Calculated properties

formula; space group; system; method; remark; result
scandium indium nitride ScInN2; C2/m, No. 12; +0.5% biaxial strain parallel to (001); LDA; -; mean atomic volume 11.8 Å³/atom
Mg-Au-Ga compound MgAuGa; P-62m, No. 189; +2% biaxial strain in (11-20), no Poisson relaxation; r2SCAN; -; "electronic DOS in a window of about ±0.2 eV centered on the Fermi energy 0.293 states/eV per atom; mean in-plane stress (negative in compression) 3.601 GPa"
Ca-Mg-Mn-Bi compound CaMgMn2Bi4; Pmm2, No. 25; under an applied pressure of 4 GPa; PBEsol; -; "largest Mg–ligand distance in the first coordination shell 3.337 Å; ΔV/V0 -7.769 %"
TiSiO4; P321; -; r2SCAN; -; mean atomic volume 18.5 Å³/atom
MgPbSSe; R3m, No. 160; -; PET-OMAD-S (machine-learned potential); -; lowest zone-centre optic mode frequency (negative when imaginary) 72.19 cm-1
Co-Hf-Al compound Co4HfAl3; Im-3m, No. 229; -; PW91; -; "electronic DOS in a window of about ±0.2 eV centered on the Fermi energy 0.530 states/eV per atom; spin polarisation in the vicinity of the Fermi level 42.24 %; maximum site-projected spin moment 0.279 μB"
NbWSe3Te; P3m1, No. 156; -; LDA; -; mean atomic volume 21.2 Å³/atom
Al2AsSb; Pmn21; -3% uniaxial strain along [010]; PBEsol; -; mean atomic volume 25.6 Å³/atom
Cs2HgSe2; Pbam; -; PBEsol; without LO-TO splitting; highest-frequency Γ mode without LO–TO splitting 256 cm-1
TaW3CN3; P3m1, No. 156; -; PBE; -; electronic DOS in a window of about ±0.2 eV centered on the Fermi energy 0.393 states/eV per atom
tin silicide Sn7Si; P3m1, No. 156; -; MACE-MPA-0+D3(BJ) (machine-learned potential); -; E_f 0.05 eV/atom
hafnium tantalum molybdenum silicide HfTaMo2Si4; Pmmm, No. 47; -; PBE; -; mean atomic volume 15.5 Å³/atom